normal Si–Si bond carrying an added Cl atom close to the Si(001)/Si4O5N2 interface, depth in Si = 1.0 Å, relative to interface 1 by HSE (remark: one site in one model; not checked against measurements) → chlorine binding energy referenced to the free atom for a Fermi level at the silicon valence band edge (positive when bound) 2.40 eV, binding energy referenced to a single Cl atom in vacuum (Fermi level midway between the Si VBM and CBM, positive for exothermic binding) 1.84 eV
V_N–Cl complex near the Si3N4/polar Al0.25Ga0.75N interface, 1.2 Å into the a-Si3N4 layer from interface 1 with the (0001) metal face of Al0.25Ga0.75N by HSE (remark: one site in one model; includes a wider rearrangement of the stack; not checked against measurements) → binding energy with respect to atomic Cl (positive = exothermic binding), q = 0 → 0 1.47 eV, chlorine binding energy referenced to the isolated atom in the n-type limit (Fermi energy at the CBM of Al0.25Ga0.75N, positive if favorable) 0.90 eV
Si dangling bond (backed by three O) with added Cl near the interface of SiO2 on Si0.75Ge0.25(001) strained to Si, d_int = 3.6 Å (in a-SiO2, from interface #2) by r²SCAN (remark: one site in one model; the site was built around H, so may be tight; a lower structure may be missing; not checked against measurements) → binding energy with respect to atomic Cl (positive = exothermic binding), q = 0 → 0 5.01 eV, Eb vs. free Cl atom (EF = EV of Si0.75Ge0.25, positive when bound) 5.01 eV, energy gain on capture of a neutral Cl atom from vacuum (Fermi level at the centre of the Si0.75Ge0.25 gap, positive if exothermic) 5.01 eV, chlorine binding energy referenced to the isolated atom in the n-type limit (Fermi energy at the CBM of Si0.75Ge0.25, positive if favorable) 5.01 eV